First-principles data

| formula | case | theory | remark | result |
|---|---|---|---|---|
| the reaction Si3H8* → SiH3SiH2* + SiH3* on Co/Si-terminated CoSi(100) precovered with 1.9 (Cp) per nm² | 1.56 nm² cell | optB88-vdW//rev-vdW-DF2 | the same calculation in rev-vdW-DF2 missed its lab check on clean surfaces' barriers | reverse reaction barrier with respect to separately adsorbed products 1.02 eV; ETS relative to the gas-phase reactant -2.46 eV |
| *HCHO → *CH₂ + *O on CO*-precovered Rh(111), 9.9 CO* nm⁻² | simulation cell of 1.01 nm² in the surface plane | RPBE//rev-vdW-DF2 | - | reverse reaction barrier with respect to separately adsorbed products 1.23 eV; ETS relative to the gas-phase reactant 2.03 eV; coverage-induced shift of the transition-state energy from its clean-surface value, both relative to the gas phase 1.25 eV |